Computed values

1. cubic MnPt in Pm-3m: AM05 (remark: not the ground state) density of states within about 0.2 eV of the Fermi level 0.620 states/eV per atom, mean Fermi velocity 5.629 10⁵ m/s, spin polarisation near the Fermi level -42.25 %, largest spin moment on one atom 3.791 μB; vs experiment: MnPt (P4/mmm): ordered moment = 4.3 μB (for Mn, neutron diffraction)
2. Ta2NbCN2 in Pm, +3% shear strain between [100] and [010]: DFT (r2SCAN) (remark: without LO-TO splitting) highest zone-center phonon 734 cm⁻¹
3. cubic RhNbTaTi in F-43m: rSCAN (remark: doubtful) mean Fermi velocity 3.063 10⁵ m/s
4. orthorhombic Mg₃CdTe₄ in Pmm2: hybrid DFT (HSE06) volume 34.1 Å³ per atom